r2SCAN gives hexagonal Zr5IrSb3 (P6_3/mcm, No. 193) a total magnetic moment per atom of 0.00 μ_B/atom.
PBEsol gives Li19Cu2Zn3Si8 (P-4) a total magnetic moment per atom of 0.00 μ_B/atom.
r2SCAN+rVV10 predicts that trigonal LiBiSe2 (P-3m1, No. 164) has a total magnetic moment per atom of 0.00 μ_B/atom.
r2SCAN predicts that monoclinic NaAg7Ta8O24 (Pm, No. 6) has a total magnetic moment per atom of 0.00 μ_B/atom.
r2SCANh gives LiGaTiO4 (Imma) a total magnetic moment per atom of 0.00 μ_B/atom.
HSE06 gives rhombohedral lead zirconium oxide (R3m, No. 160) a total magnetic moment per atom of 0.00 μ_B/atom.
r2SCAN gives Ba2Ag3InSn4 (P-4m2) a total magnetic moment per atom of 0.00 μ_B/atom.
r2SCAN gives rhombohedral Sr3HgHf2Zr2O12 (R-3, No. 148) a total magnetic moment per atom of 0.00 μ_B/atom.
HSE06 gives CsBSe2 (R-3c) a total magnetic moment per atom of 0.00 μ_B/atom.
r2SCAN gives Na2TlW2Mo2O12 (Pmma) a total magnetic moment per atom of 0.00 μ_B/atom.
HSE06 predicts that rhombohedral AsP7 (R3, No. 146) has a total magnetic moment per atom of 0.00 μ_B/atom.
r2SCAN gives Ca2Sc3N4 (R-3m) a total magnetic moment per atom of 0.00 μ_B/atom.
r2SCAN+U predicts that tetragonal TaV2O6(PO4) (P4/n, No. 85) has a total magnetic moment per atom of 0.00 μ_B/atom.
r2SCAN gives trigonal CdInPS (P3m1, No. 156) a total magnetic moment per atom of 0.00 μ_B/atom.
r2SCAN predicts that triclinic magnesium molybdate (P-1, No. 2) has a total magnetic moment per atom of 0.00 μ_B/atom.
r2SCAN+rVV10 predicts that rhombohedral Pb2HfSnO6 (R3, No. 146) has a total magnetic moment per atom of 0.00 μ_B/atom.
r2SCAN+rVV10 predicts that Ag3Ru4Te9Br (P21) has a total magnetic moment per atom of 0.00 μ_B/atom.
r2SCAN gives orthorhombic Nb2MoTcB6 (Amm2, No. 38) a total magnetic moment per atom of 0.00 μ_B/atom.
r2SCAN predicts that delta1-molybdenum mononitride has a total magnetic moment per atom of 0.00 μ_B/atom.
r2SCAN gives hexagonal Zr2BeB3 (P-6m2, No. 187) a total magnetic moment per atom of 0.00 μ_B/atom.
r2SCAN gives monoclinic LiGaTi2O6 (Cm, No. 8) a total magnetic moment per atom of 0.00 μ_B/atom.
HSE06 predicts that cubic LiMoO2 (F-43m, No. 216) has a total magnetic moment per atom of 0.00 μ_B/atom.
r2SCAN gives orthorhombic Li2Ca6Sc4O11 (Pmmm, No. 47) (remark: the magnetic order is undecided) a total magnetic moment per atom of 0.08 μ_B/atom.
r2SCANh predicts that trigonal BaCu14O8 (P3_121, No. 152) has a total magnetic moment per atom of 0.00 μ_B/atom.